Simulation summary

crystal & symmetry & functional & result \\
\hline
Ca$_{2}$HfVO$_{6}$ & P2$_{1}$/c, no. 14 & r2SCAN+U & mass density 5.74 g/cc \\
CaEuAuN & Cmcm, no. 63 & r²SCAN & mass density 8.22 g/cc; energy relative to competing phases -15 meV per atom; cohesive energy of the solid 4.11 eV per atom; DOS(E$_{F}$) 0.58 per eV per atom \\